DFT results

r2SCAN+rVV10 run on TaWSe4 (P-6m2, No. 187), Vac(Ta)^0, relative to the pure elements, supercell of 24 atoms finished: formation energy = 4.09 eV